Simulation summary

- amorphous SiO2 with a surface OH density of 4.1 nm⁻², band of the Si-O stretch of OH bonded to Si (the 3rd highest in wavenumber of 3 such; one mode per cell) at the reacting site after the step (O)2Hf(NEtMe)2* + H2O → (O)2Hf(NEtMe)(OH)* + HNEtMe (earlier: Hf(NEtMe)4 binds at O-H and loses NEtMe as HNEtMe, then the grafted group loses NEtMe as HNEtMe to another O-H), 1.5 nm² cell: rev-vdW-DF2 (remark: one small patch, and a learned potential made the glass; the product may have lower forms) mean length of the stretching bonds 1.652 Å